Simulation summary

| Crystal | Symmetry | Method | Elastic constant C44 [GPa] | ν_VRH | Longitudinal acoustic velocity (polycrystalline average) [km s⁻¹] | Polycrystalline transverse sound velocity [km s⁻¹] | Debye temperature from elastic wave velocities [K] |
|---|---|---|---|---|---|---|---|
| Be2Zn3S5 | R3m | PET-MAD-S 1.6 (machine-learned potential) | 37.43 | 0.278 | 6.264 | 3.471 | 443.3 |
| tetragonal ZrAg5Ga | P4/mmm, No. 123 | SevenNet-0 (machine-learned potential) | 23.75 | 0.410 | 3.545 | 1.387 | 174.1 |
| rhombohedral Li2TlAsCl6 | R-3, No. 148 | MACE-MPA-0 (machine-learned potential) | 4.64 | 0.297 | 3.023 | 1.624 | 177.7 |
| trigonal CsRbCd2As2 | P-3m1, No. 164 | PET-OMat-S+D3(BJ) (machine-learned potential) | 12.51 | 0.229 | 3.147 | 1.865 | 191.0 |
| cubic ZrAuCuAl | F-43m, No. 216 | HSE06 | 49.95 | 0.388 | 4.447 | 1.901 | 250.3 |
| rhombohedral NaAsSe2 | R3m, No. 160 | PET-OMAD-S (machine-learned potential) | 13.04 | 0.301 | 3.850 | 2.055 | 240.2 |
| cubic MgSc2Zn | Fm-3m, No. 225 | HSE06 | 65.70 | 0.237 | 5.685 | 3.340 | 400.7 |
| trigonal NbWC | P3m1, No. 156 | PET-MAD-S 1.6 (machine-learned potential) | 86.56 | 0.315 | 5.796 | 3.012 | 424.7 |